DFT results

| crystal | space group | theory | remark | mean electron mass [electron masses] |
|---|---|---|---|---|
| CdLi$_2$SiTe$_4$ | I$\bar{4}$2m, #121 | PBEsol+D3(BJ) | doubtful | 0.15 |